Calculated properties

(101) Nb₄NiAs surface (P4/mcc, tetragonal), slab thickness = 7.8 Å
functional: DFT (PBEsol)
vacuum work function: 4.15 eV

(010) Ba₃Zn₂P₄ surface (C2/m, monoclinic), slab thickness = 8.6 Å
functional: r2SCAN+D3(BJ)-ATM
valence band maximum below the vacuum level: 2.75 eV

LaY₂IrO₇ (Cmcm, orthorhombic)
functional: r2SCAN meta-GGA
magnetization M: 0.18 μB per atom

Ta₂CoIrGe₂ (Cmm2, orthorhombic)
functional: HSE06 hybrid DFT
remark: doubtful: it includes the strain energy of another functional's geometry
alloy formation enthalpy from the P4̄3m parent compounds TaCoGe and TaIrGe: 18.55 meV atom⁻¹

NiAl4 (I4/mmm), neutral Ni vacancy, 45-atom cell, Al-rich
functional: PET-OMAD-S (machine-learned potential)
E_form: 0.02 eV

CuBiIn₄Se₈ (R3m, rhombohedral)
functional: r2SCAN+D3(BJ)-ATM
computed E_gap (HOMO-LUMO): 0.059 eV

(110) IrCoGe₂ surface (Fm3̄m, cubic), slab thickness = 8.5 Å
functional: DFT (PBEsol)
average DOS within approximately ±0.2 eV of the Fermi level: 0.611 states/eV per atom
highest spin magnetic moment among all atomic sites: 0.365 Bohr magnetons

Cu₂Ni₃Ge₂ (R3̄m, rhombohedral)
functional: HSE06 hybrid DFT
average DOS within approximately ±0.2 eV of the Fermi level: 0.314 states/eV per atom